DFT results

compound  symmetry  system  functional  calculated band gap Eg [eV]  experimental value
MgBe2ZnSeS3  Cm  -  r2SCAN+D3(BJ)-ATM  3.1  -
ZnSnP2  P-4m2  +2% biaxial strain in the (001) plane  HSEsol  1.1  unstrained ZnSnP2 (I-42d): band gap 1.66 eV (298 K, direct)
CuCrO2  Cmcm  +3% uniaxial strain along [100], other dimensions held  B3PW91  3.5  unstrained CuCrO2 (R-3m): band gap 3.2 eV
D022 VNi3  I4/mmm  +1.6% axial strain in the [001] direction  HSE06  0.0  -